DFT results

AlCaGaIr (R3m), neutral Al-site vacancy, 52 atoms/cell | DFT (PBEsol) | density of states within about 0.4 eV of the Fermi level: 0.441 states/eV per atom
B2Ga (P6/mmm) | hybrid DFT (HSE06) | density of states within about 0.4 eV of the Fermi level: 0.145 states/eV per atom
In4MgNi2 (10-11) (R-3m), 11.1 Å thick film | WC (remark: doubtful: it includes the strain energy of another functional's geometry) | surface energy: 1.00 J/m²
As4AuLa2Pd3 (P-4m2), neutral O interstitial, supercell size: 30 atoms, reference: pure elements | MACE-MPA-0 (machine-learned potential) | formation energy: -1.89 eV
Be2SeTe5Zn4 (Cm), Li substitutional on Zn (site 4 of 4), 1 out of 12 | DFT (r2SCAN) | substitution energy: -0.10 eV
AsCoHfZr (100) (P21/m), 9.9 Å thick film | HISS | density of states within about 0.2 eV of the Fermi level: 0.478 states/eV per atom
Cu2Si (P-62m), neutral Cu antisite on the Si site (site 1 of 2), 27 atoms/cell | DFT (r2SCAN) | density of states within about 0.4 eV of the Fermi level: 0.253 states/eV per atom
In3Ir2Sc3 (P-62m) | DFT (LDA) | density of states within about 0.2 eV of the Fermi level: 0.692 states/eV per atom